Calculated properties

Li2Te(111) covered by monoclinic MoTe2(001)
functional: r2SCAN+rVV10
shortest interfacial contact distance: 3.09 Å
dipole-induced potential shift at the interface: 0.215 eV

P-6m2 NbN(10-10) on P-6m2 TaN(10-10)
functional: r2SCAN+rVV10
shortest interfacial contact distance: 2.22 Å

MgGeN2(010) covered by Al(110), coincidence cell 2
functional: r2SCAN+rVV10
shortest interfacial contact distance: 1.84 Å
dipole-induced potential shift at the interface: 0.294 eV

cubic C(100) covered by HfSi(210)
functional: r2SCAN+rVV10
shortest interfacial contact distance: 1.96 Å
dipole-induced potential shift at the interface: -1.49 eV

AlN(11-20) covered by NbIr3(111)
functional: r2SCAN+rVV10
shortest interfacial contact distance: 2.06 Å
dipole-induced potential shift at the interface: 1.01 eV

trigonal GeO2(10-10) covered by GaPO4(10-10), coincidence cell 2
functional: r2SCAN+rVV10
shortest interfacial contact distance: 1.77 Å

LiI(100) covered by Ti3InN(100)
functional: r2SCAN+rVV10
shortest interfacial contact distance: 2.90 Å
dipole-induced potential shift at the interface: 1.24 eV

In2O3(100) covered by Al(100), coincidence cell 3
functional: r2SCAN+rVV10
shortest interfacial contact distance: 1.81 Å